Task: estimate the DFT-r2SCAN result for Ta4GaC2 in Cmcm.
Answer: mean atomic volume 13.7 Å3/atom